Calculations on Bi on Ag's site at the coherent twin boundary on (111) in Ag [Fm-3m] with r2SCAN (VASP) (remark: this method missed its lab check) yield a change in the fault energy per 1% of sites (estimated for a dilute random solution) of -1.1 mJ/m². With PBEsol on HSE06 geometries, we obtain for the O_N-O_N complex in 2H-AlN (charge -1, spin 1/2, about C1 symmetry, nucleus: Al with 4 N at 1.85 to 1.90 Å, 5.32 Å from the atom with the most spin) (remark: this charge is never the stable one) a quadrupole coupling eQVzz/h of ²⁷Al of -2.97 MHz and a net spin on the atom (in its Voronoi cell) of 0.010 electrons. With ωB97X-D3(BJ), we obtain for the reactant complex of the gas-phase ligand exchange MoO2(C2H5)Cl + Zn(C2H5)2 → MoO2(C2H5)2 + Zn(C2H5)Cl (singlet) a Zn-Cl distance (bond that the reaction forms) of 3.24 Å and a Zn-Cl Mayer bond order (bond that the reaction forms) of 0.02. Calculations on a single O atom inserted into amorphous Cu50Zr50 (in one cell, at the most stable site, with nearby atoms Zr 2.18, Zr 2.23, Zr 2.28, Zr 2.34, Zr 2.36, Zr 2.49 Å away, without zero-point energy) with RPBE on rescaled r2SCAN geometries (remark: not checked against measurements; a learned potential made the glass) yield a solution energy at the most stable site (per atom, from triplet O2 gas) of -4.96 eV. With RPBE on rescaled r2SCAN geometries, we obtain for decohesion at a (111) layer of interstitial boron atoms in cubic Al [Fm-3m] (3.63 B per nm² or 1 per 4 primitive cells of the plane, neutral cell, cut between atomic planes 2.30 Å apart) (remark: not checked against measurements) a change in the rigid work of separation per B atom (from the pure crystal's) of 0.87 eV, a peak traction (in rigid separation, estimated at r2SCAN's peak opening) of 14.1 GPa and a relative change in the peak traction (from the pure crystal's, estimated at r2SCAN's peak opening) of 30.2 %. With rev-vdW-DF2, we obtain for C2H5 adsorbate on D0₂₃-type ZrAl3(110), Al termination a shortest bond from adsorbate C to surface Al of 2.02 Å, a longest C-H bond length within the adsorbate of 1.11 Å and a C-C bond length within the adsorbate of 1.53 Å. Calculations on an O vacancy near the interface of amorphous Al2O3 on ZnO(11-20) (4.2 Å into the amorphous Al2O3 from interface 2, at a site bonded to 3 Al) with HSE06 (remark: one site in one model) yield a net spin moment (charge state 0) of 0.00 μB and a shortest distance across the vacancy, Al-Al (charge state 0) of 2.88 Å. Calculations on the elementary step CH3CCCCH2* → CH3CC* + CH2C* on RhAl(110) (Al/Rh termination) precovered with 4.9 AlCl per nm² (1.01 nm² cell) with r2SCAN+rVV10//rev-vdW-DF2 (remark: the same calculation in rev-vdW-DF2 missed its lab check on clean surfaces' barriers; an adsorbed state may be short-lived) yield an activation barrier from the adsorbed reactant of 1.34 eV. Calculations on lanthanum-doped ZrO2, monoclinic P21/c polymorph, 6.25% cation-site substitution, 1.56% of O sites vacant as compensation (clamped to the polar phase's (001) plane at +3% biaxial strain, in its own lowest orientation, one quasi-random Zr30La2O63 cell) with PBEsol (remark: not checked against measurements) yield an energy relative to the polar Pca21 film of -81.7 meV per formula unit. With harmonic transition-state theory on r2SCAN+rVV10//rev-vdW-DF2, we obtain for the reaction Rh(C2H4)2(acac)* → Rh(CH3C(O)CHC(CH2)O)(C2H4)2* + H* on Rh(211) precovered with 1.7 acac per nm² (1.78 nm² cell, acac: acetylacetonate) (remark: the same calculation in rev-vdW-DF2 missed its lab check on clean surfaces' barriers; any barrier to entering the layer is left out; the slab's lower magnetic state isn't used; may be too fast, as any rise to the separated fragments isn't counted) a log10 of the reaction probability per collision from the gas (300 °C, if the layer doesn't block it) of 0.0. Calculations on the S_C-C_i complex in 4H-SiC [P63mc] (on the hexagonal site of C, net spin 0 μB at charge +2 and 1 μB at charge +1) with HSE06 + one-dimensional multiphonon theory (remark: it has rearranged away from the named sites; the pair isn't bound at some charges; the carrier changes its orbital on the way; such values missed their lab check badly, and real capture can be far faster) yield a direct multiphonon capture cross-section at 300 K (hole capture at charge +1) of 7.6e-20 cm², a direct multiphonon capture cross-section at 150 K (hole capture at charge +1) of 1.1e-20 cm², a direct multiphonon capture cross-section at 450 K (hole capture at charge +1) of 2.1e-19 cm², a direct multiphonon capture coefficient at 300 K (hole capture at charge +1) of 6.9e-13 cm³/s and an activation energy of the capture cross-section near 300 K (hole capture at charge +1) of 0.07 eV. With B3LYP-D4/C-PCM, we obtain for TS2 (Ge–Si hydrolysis by H2O, SiGe model cluster Ge(SiH3)(OH)2-SiH3, aqueous phase) (6 further explicit waters, in pure water, direct path with no adduct; at this point: 2 H transfers) a Ge-Si distance (bond to the leaving group) of 4.260 Å and a magnitude of the imaginary frequency of 546 cm-1. Calculations on the reaction HBr(g) → HBr(surface, split or whole) on initially clean rutile SnO2(110) with 1.6 adsorbed HBr molecules per nm² (1.29 nm² cell) with rev-vdW-DF2//r2SCAN+rVV10 (remark: not checked against measurements; sensitive to the slab's thickness) yield a mean reaction energy (from zero up to this coverage) of -2.28 eV and a mean reaction energy (from 0.8 per nm² up to this coverage) of -2.30 eV. Calculations on the gas-phase dissociation SbCl3(SMe2) → SbCl2(SMe2) + Cl with r2SCAN-D4//ωB97X-D3(BJ) (remark: not checked against measurements) yield a bond dissociation energy at 0 K of 3.45 eV. Calculations on the bcc Mo(001)/O (45.3 atoms/nm²)/bcc Mo(001) interface (listed from the bottom up, close-packed rows parallel) with PBEsol (remark: the same calculation in r2SCAN missed its lab check; an idealized interface; a lower structure may exist) yield a work of separation (at the weakest cut) of 1.51 J/m². Calculations on missing O atom near the interface of amorphous Al2O3 with amorphous SiO2 (5.2 Å into the amorphous Al2O3 from interface 1) with r²SCAN (remark: one site in one model; the glass itself may hold the carrier; the same calculation in HSE06 missed its lab check) yield a transition level above valence band of amorphous Al2O3 (0/-2) of 4.23 eV. Calculations on an O atom (bonded to 2 In and 1 Ga at 1.85 to 2.13 Å) in a-InGaZnO (In:Ga:Zn = 1:4:1) (defect-free, quenched sample 8) with r²SCAN (remark: such values missed their lab check; a learned potential made the glass) yield a quadrupole coupling C_Q of ¹⁷O of 4.86 MHz and a field-gradient asymmetry η of 0.34. Calculations on the Pd_i defect in cubic ordered Ga0.75Al0.25P [P-43m] (an ordered alloy, with the pure elements as reservoirs) with r2SCAN with HSE06 band edges (remark: a lower state may be missing; not checked against measurements) yield a formation energy with Fermi level in mid gap of 1.21 eV and a most stable charge with Fermi level in mid gap of 0.00 e. With LAK ΔSCF on r2SCAN geometries, we obtain for a Zn atom (neighbours O at 1.91, 2.04 and 2.16 Å; H at 1.65 Å; nearest metal Zn at 2.76 Å; 1.65 Å from the defect) at an O vacancy with one H 2.1 Å away (charge -1; as H on metal; the missing O was bonded to 1 Ga and 2 Zn; the metals nearest to the vacant site are Ga at 1.5 Å, Zn at 1.6 Å, Zn at 1.9 Å, Ga at 3.3 Å and Zn at 3.4 Å) in a-InGaZnO (In:Ga:Zn = 1:1:4) (remark: not checked against measurements; a learned potential made the glass; it may ionize in a larger cell; metals trap two of the electrons, and in HSE06 such forms are almost never as stable as charge +1; without the cell's charged background, about 0.2 eV higher per unit of positive charge) a core-level Zn 2p binding-energy shift (relative to its element's mean in the defect-free film) of 0.02 eV. Calculations on a polar orthorhombic Hf0.5Zr0.5O2(111) thin film (space group Pca2_1) with iridium (111) top and bottom electrodes shorted together (6 cation planes thick, ordered alloy, fcc Ir strained to fit the film, abrupt single-domain model, polarization counted from cubic fluorite, with 1/2 N added for each outermost cation at its top interface, polarized away from the top interface) with RPBE on r2SCAN+rVV10 geometries (remark: not checked against measurements) yield an out-of-plane electric field in the film (negative if it opposes the polarization) of -3.1 MV/cm. With HSE06, we obtain for an O vacancy with added H near the interface of amorphous SiO2 on β-Ga2O3(-201) (1.0 Å into the β-Ga2O3 from interface 1) (remark: one site in one model; the passivant doesn't stay bonded at the defect; an unsure charge correction; its depth differs with its charge; not checked against measurements) a passivation reaction energy (negative if exothermic) exchanging atoms with H2 molecules (Fermi level at mid-gap of β-Ga2O3) of -1.22 eV. With r²SCAN, we obtain for GaAlAs2 (P-4m2) containing 1.4×10²¹ Zn atoms/cm³ in place of 12.5% of the Ga atoms (ordered alloy, periodic array of neutral dopants, at the undoped r2SCAN lattice, no spin-orbit coupling) (remark: the same calculation in HSE06 missed its lab check) a calculated change in the band gap on doping (between the host-like band edges) of 0.041 eV. With RPBE//r2SCAN+rVV10, we obtain for the removal of one surface atom as TiI(g) on rearranged form of bare C54-TiSi2(001), after adsorbing 3.8 I per nm² (1.57 nm² cell) (remark: not checked against measurements; a rebuilt layer, which a real surface needn't reach; an upper bound; r2SCAN+rVV10's magnetism here may be an artefact) a removal energy (at the easiest site found, with any ligands taken from the surface) of 5.20 eV. Calculations on GaN, layered hexagonal, buckling suppressed by constraint, cation-site dopants Mg (16.7%) and Hf (16.7%) (clamped to the wurtzite phase's (0001) plane at +2% biaxial strain, one quasi-random Ga32Mg8Hf8N48 cell) with PBEsol (remark: not checked against measurements) yield a lattice constant a of 3.348 Å and a lattice constant c of 4.733 Å. With PBEsol, we obtain for a lone Pt adatom at a square-microfaceted A step on Ru(0001) an energy at the step's foot relative to the terrace of -1.244 eV. Calculations on those unreacted O-H bonds that were held in place (4 per cell) around the step O-H* + SiMe3(NMe2) → O-SiMe3* + HNMe2 on fully OH-passivated Si(111) (one group on each first-layer atom) (1.2 nm² cell) with finite-field PBEsol (remark: not checked against measurements; an idealized termination; each bond is taken as a local mode) yield a summed infrared intensity of their stretches (before the step, field normal to the surface) of 51 km/mol. With HSE06 ΔSCF on r2SCAN geometries, we obtain for an O atom (of a hydroxyl; neighbours In at 2.11 Å (which has 5 O), In at 2.12 Å (6 O); H at 0.973 Å; 0.97 Å from the defect) at interstitial H (charge +1; as a hydroxyl; nearest metals In at 2.7 Å, In at 2.7 Å, In at 2.8 Å, Ga at 3.0 Å and Ga at 3.4 Å) in amorphous In-Ga oxide (In:Ga = 1:1) (remark: a learned potential made the glass; without the cell's charged background, about 0.2 eV higher per unit of positive charge) a core-level O 1s binding-energy shift (relative to its element's mean in the defect-free film) of 1.17 eV. With ωB97M-V//ωB97X-D3(BJ), we obtain for the gas-phase reaction NbCl4F + HF → NbCl3F2 + HCl (remark: this method missed its lab check on activation energies) an activation enthalpy at 298 K (from separated reactants, singlet path) of -2.7 kJ/mol. Calculations on the band of the O-H stretch of weakly hydrogen-bonded OH bonded to Si (the higher in wavenumber of 2 such; 2 modes per cell) at the reacting site before the step O-H* + SiMe3(NC4H8) → O-SiMe2(NC4H8)* + CH4 on α-cristobalite SiO2(101) with a single-silanol density of 4.9 nm⁻² (1.6 nm² cell) with r2SCAN+rVV10 (remark: not checked against measurements) yield an infrared intensity (per cell, field normal to the surface) of 8.4 km/mol. Calculations on an O atom (bonded to 3 Ga; 2.09 Å from the defect) at an O vacancy holding one H (charge -1; as H on metal; the missing O was bonded to 3 Ga; nearest metals Ga at 1.4 Å, Ga at 1.7 Å, Ga at 2.1 Å, Ga at 3.1 Å and Ga at 3.5 Å) in amorphous Ga2O3 with LAK on r2SCAN geometries (remark: such values missed their lab check; a learned potential made the glass; metals trap two of the electrons) yield a quadrupole coupling C_Q of ¹⁷O of 4.23 MHz. Calculations on an O atom (neighbours Ga at 1.83 Å (which has 4 O), Ga at 1.88 Å (3 O), Zn at 2.00 Å (4 O); 3.03 Å from the defect) at an O vacancy holding one H (charge 0; as H on metal; the missing O was bonded to 1 In and 2 Ga; nearest metals Ga at 1.7 Å, In at 2.2 Å, Ga at 2.8 Å, Ga at 2.8 Å and Ga at 3.3 Å) in amorphous In-Ga-Zn oxide (In:Ga:Zn = 1:3:2) with r²SCAN (remark: a learned potential made the glass; this form is never the stable one in HSE06) yield a net s spin on the atom (in its PAW sphere) of 0.008 electrons and a net p spin on the atom (in its PAW sphere) of 0.057 electrons. Calculations on GaN:As (P63mc, [As] = 1.2×10²¹ cm⁻³, 2.78% of N sites) (periodic array of neutral dopants, at the undoped r2SCAN lattice) with r²SCAN (remark: not checked against measurements) yield a mean linear lattice strain if the cell were freed of 0.700 %, a lattice strain along c if the cell were freed of 0.727 %, a lattice strain perpendicular to c if the cell were freed of 0.687 %, a linear lattice strain per dopant density of 5.74 Å³ and a calculated change in the band gap from the dopants' lattice strain alone of -0.142 eV.